With r2SCAN meta-GGA, we obtain for WSi3 (No. 51) a mean atomic volume of 14.9 A^3/atom.
With r2SCAN+rVV10, we obtain for TiP (I41md) a heat of formation of -1.15 eV/atom. As measured, TiP (hexagonal, P63/mmc) has a formation enthalpy of -283 kJ/mol (298 K).
With HSE06 hybrid DFT, we obtain for RbBC7 (No. 187) a calculated band gap of 0.63 eV.
Calculations on InCuCo2MnSi (No. 160) with r2SCAN meta-GGA (remark: the magnetic order is undecided) yield a largest local moment of 3.42 μ_B, a net magnetization of 0.00 T, an abs(P(EF)) of 0.00 % and an energetic preference for ferromagnetism over the lowest-lying alternative ordering of -4 meV per magnetic atom.
With r2SCAN meta-GGA, we obtain for Co4Fe4VTi3Si4 (No. 225) a crystallographic density Dx of 6.95 g cm⁻³, a signed distance to the hull of all other phases (positive above) of 31 meV/atom, an atomization energy per atom of 5.22 eV/atom and a Fermi-level density of states of 0.39 per eV per atom.
With r2SCAN+rVV10, we obtain for SeO (C2) a heat of formation of -0.54 eV/atom.
Calculations on a CoMnB(100) slab (No. 51) with r2SCAN meta-GGA yield a specific surface energy of 2.88 J m⁻².
Calculations on AlAgV2 (No. 129) with r2SCAN meta-GGA yield a heat of formation of -0.16 eV/atom.
With r2SCAN meta-GGA, we obtain for Al2RuO5 (C2/c) a largest local moment of 0.87 μ_B, a net magnetization of 0.00 T and an abs(P(EF)) of 0.00 %.
Calculations on strontianite (strontium carbonate) with r2SCAN meta-GGA yield a modulus of elasticity in shear of 33 GPa and a Young's modulus E of 85 GPa. Experimentally, it has a shear modulus of 32 GPa (strontianite (aragonite type), single crystal, 298 K, aggregate from single-crystal stiffnesses, Brillouin spectroscopy).
Calculations on ThNiBa2O6 (No. 12) with r2SCAN meta-GGA yield a magnetic moment per atom of 0.00 μB per atom.
With r2SCAN+rVV10, we obtain for MoF6·H2O (Cm) a mean atomic volume of 11.2 A^3/atom.
Calculations on Cu3SF (No. 38) with r2SCAN+rVV10 yield a crystallographic density Dx of 4.92 g cm⁻³, a signed distance to the hull of all other phases (positive above) of 176 meV/atom and an atomization energy per atom of 3.79 eV/atom.
Calculations on C28H30O2N8Se8S4 (No. 2) with HSE06+D3 yield a mean atomic volume of 12.0 A^3/atom.
With r2SCAN+rVV10, we obtain for arsenic telluride (No. 14) (NM calculation) a crystallographic density Dx of 5.73 g cm⁻³ and an atomization energy per atom of 2.71 eV/atom. As measured, As2Te3 (C2/m) has a cohesive energy of 2.64 eV per atom (heats of formation). As measured, As2Te3 (P21/c) has a density of 6.1 g/cm³.
With r2SCAN meta-GGA, we obtain for Au3YO6 (No. 59) a magnetic moment per atom of 0.00 μB per atom.